crystal & case & method & remark & initial-state part of the Cl 2p3/2 shift (relative to Cl bonded to Si in gaseous SiMeCl3, after adding the adsorbate-free surface's work function) [eV] \\
\hline
(2×2)-O_fcc/Ir(111) at θ_O = 0.25 & Cl atom (bonded to Si; one of 2 alike) of intact adsorbed SiMeCl3, adsorbate coverage of 0.98 per nm² & r²SCAN ΔSCF on r²SCAN+rVV10 geometries & not checked against measurements; at best metastable, as a reacted form is lower & 0.82 \\